First-principles data

Within HSE06, Rb3TaO4 (I-42m) is found to have a computed direct band gap of 4.98 eV.
Within r2SCAN, an interstitial He atom in C14 Ti2Ni3Si is found to have a binding energy of a single interstitial He atom of -3.35 eV, an excess volume of the cell with one added He atom over the pristine cell of 6.5 Å^3 and a Δμ_tot of the cell upon incorporation of a single He atom of 0.21 μB.
Within HSE06 with spin-orbit coupling, Ca2Sb2S5 (P21/c) is found to have a minimum direct gap minus fundamental gap from HSE06 with spin-orbit coupling of 0.00 eV and a decrease in the HSE06 bandgap on including SOC of 0.05 eV.
Sr16ZnCo7Nb8O48 (Fm-3m) was studied in r2SCAN+U, where its density equals 5.91 g/cm³ and its signed distance to the hull of all other phases (positive above) equals 5 meV atom⁻¹.